Simulation summary

Crystal & Case & Theory & Remark & Result \\
\hline
short-circuited W(110)/Hf$_{0.5}$Zr$_{0.5}$O$_{2}$(001)/W(110) capacitor with a polar Pca2_1 film & 8 cation planes thick, ordered alloy, bcc W strained to fit the film, abrupt single-domain model, polarization counted from cubic fluorite, with 1/2 O removed and 1/2 N added for each outermost cation at its top interface, at the top electrode & LDA on r2SCAN+rVV10 geometries & the same calculation in r2SCAN+rVV10 missed its lab check; includes any change in the interface's bonding & change in the electron barrier on polarization switching (pointing away from the electrode minus toward it) 0.41 eV \\
HBr/hydroxylated anatase TiO$_{2}$(001), terminal OH density 4.7 nm⁻² & molecular adsorbate, areal density 0.78 nm⁻² & r2SCAN+rVV10 & the real surface's reconstruction is left out; at best metastable, as a reacted form is lower in r2SCAN+rVV10 & shortest hydrogen bond (Br-H···O, from the adsorbate's H to the acceptor) 1.68 Å; largest change in Br-H bond length on adsorption 0.054 Å \\